Simulation summary

Calculations on the Ge(Y)-Al(Y) complex in C-type yttria (charge 0, spin 1/2, on the Y site with 6 O at a mean 2.28 Å and the Y site with 6 O at a mean 2.28 Å, about C1 symmetry, nucleus: O with 1 Ge at 1.82 Å and 2 Y at 2.25 to 2.32 Å, 1.82 Å from the atom with the most spin) with r2SCAN on HSE06 geometries (remark: this charge is never the stable one; in a test radical the isotropic part was over 25% off the all-electron value) yield a ¹⁷O isotropic hyperfine coupling constant of -46.3 MHz and a ¹⁷O anisotropic hfi parameter (A∥ − a)/2 of -14.7 MHz.

With r2SCAN on HSE06 geometries, we obtain for the H(i)-Ti(Hf) complex in hafnia (HfO2) in Pca21, #29 (charge -3, spin 1, about C1 symmetry, nucleus: O with 3 Hf at 2.11 to 2.18 Å and 1 Ti at 2.18 Å, 2.18 Å from the atom with the most spin) (remark: the electron may be partly the host's own; in a test radical the isotropic part was over 25% off the all-electron value) a ¹⁷O isotropic hyperfine coupling constant of 0.61 MHz and a ¹⁷O anisotropic hfi parameter (A∥ − a)/2 of 0.54 MHz.

Calculations on the F(O)-F(O) complex in zircon (ZrSiO4) (charge +1, spin 1/2, about C2 symmetry, nucleus: O with 1 Si at 1.61 Å and 2 Zr at 2.14 to 2.20 Å, 2.14 Å from the atom with the most spin, mean of 2 alike) with HSE06 (remark: this charge is never the stable one) yield a ¹⁷O isotropic hyperfine coupling constant of 6.17 MHz, a ¹⁷O anisotropic hfi parameter (A∥ − a)/2 of -3.01 MHz, a Voronoi spin population of the atom of 0.047 electrons, a l = 0 projected spin population in the atom's PAW sphere of -0.001 electrons and a p-orbital spin population in the atom's PAW sphere of 0.006 electrons.

Calculations on the P(Si)-F(O) complex in hafnium silicate (HfSiO4) in I41/amd, #141 (charge +1, spin 1/2, about Cs symmetry, nucleus: O with 1 P at 1.54 Å and 2 Hf at 2.26 Å, 1.54 Å from the atom with the most spin) with DD-PBE0 on HSE06 geometries (remark: this charge is never the stable one) yield a ¹⁷O isotropic hyperfine coupling constant of -56.8 MHz, a ¹⁷O anisotropic hfi parameter (A∥ − a)/2 of -15.4 MHz, a quadrupolar coupling constant χ of oxygen-17 of -5.32 MHz and a Voronoi spin population of the atom of 0.084 electrons.